Task: estimate the PBEsol result for WP2 (C2/m) (-3% uniaxial strain along [100]).
Answer: lowest zone-center optical phonon frequency (negative if imaginary) 134.6 cm⁻¹

Task: estimate the PET-OMAD-S (machine-learned potential) result for ordered ZnSe0.6Te0.4 (R3m, rhombohedral).
Answer: lowest zone-center optical phonon frequency (negative if imaginary) 29.71 cm⁻¹, direction-averaged lattice contribution to the thermal conductivity at room temperature 9.823 W/m-K, in-plane (⊥ c) lattice thermal conductivity at room temperature 10.77 W/m-K and isotropic average of the lattice thermal conductivity tensor at room temperature in the absence of isotopic disorder 10.20 W/m-K

Q: What does r2SCAN give for ordered Mg0.25Zn0.75Te (Pm, monoclinic)?
A: The lowest zone-center optical phonon frequency (negative if imaginary) is 40.98 cm⁻¹, the orientationally averaged electronic relative permittivity εr,∞ is 6.929 and the n_avg (long-wavelength limit, mean over directions) is 2.632.

Task: estimate the PBEsol result for dolomite CaMgC2O6 (R-3, rhombohedral) (+1% uniaxial strain parallel to [0001]).
Answer: lowest zone-center optical phonon frequency (negative if imaginary) 148.5 cm⁻¹, direction-averaged lattice contribution to the thermal conductivity at room temperature 6.788 W/m-K, in-plane (⊥ c) lattice thermal conductivity at room temperature 7.204 W/m-K, κL along the c axis at room temperature 5.956 W/m-K and isotropic average of the lattice thermal conductivity tensor at room temperature in the absence of isotopic disorder 6.829 W/m-K
In the lab, unstrained CaMgC2O6 (dolomite, R-3) shows a thermal conductivity of 5.5 W/(m K) (polycrystal, 298 K), a thermal conductivity of 4.7 W/(m K) (single crystal, in the basal plane, 298 K) and a thermal conductivity of 4.3 W/(m K) (single crystal, along c, 298 K).

Q: What does optB86b-vdW give for HfCu2 (P6/mmm, hexagonal)?
A: The lowest zone-center optical phonon frequency (negative if imaginary) is 114.1 cm⁻¹.

Q: What does r2SCAN+D3(BJ) give for HfPt3S8 (P-3m1) (+3% biaxial strain in the (0001) plane)?
A: The lowest zone-center optical phonon frequency (negative if imaginary) is 22.43 cm⁻¹.

Q: What does HSE06 give for Mn2B2Si (Cmmm, orthorhombic) (-2.4% biaxial strain in (001), no Poisson relaxation)?
A: The lowest zone-center optical phonon frequency (negative if imaginary) is 197.8 cm⁻¹.

Q: What does PET-OMat-S (machine-learned potential) give for KNaCdSn (F-43m, cubic)?
A: The lowest zone-center optical phonon frequency (negative if imaginary) is 70.33 cm⁻¹.